Computed values

Q: What does r2SCAN give for Al2 Rh1 Ru3 Ti2 (P4/mmm) (+2% (001) biaxial strain, out-of-plane dimension fixed)?
A: The mean nearest-neighbor separation is 2.620 Å, the shortest Al nearest-neighbour distance is 2.607 Å and the d_max from Al to its first coordination shell is 3.106 Å.

Task: estimate the PBEsol result for Ba2 O6 Ti1 Zr1 (P4/mmm) (+1% uniaxial deformation along [001], cell otherwise fixed).
Answer: mean nearest-neighbor separation 2.183 Å, shortest O nearest-neighbour distance 1.958 Å and d_max from O to its first coordination shell 2.153 Å

Task: estimate the PBEsol result for Mo1 O9 Re2 (Cmmm) (remark: doubtful).
Answer: mean nearest-neighbor separation 1.869 Å

Q: What does r2SCAN give for ordered Hf0.25Ti0.75N (C2/m) (+4.5% (001) biaxial strain, out-of-plane dimension fixed)?
A: The mean nearest-neighbor separation is 2.151 Å, the shortest N nearest-neighbour distance is 2.111 Å and the d_max from N to its first coordination shell is 2.255 Å.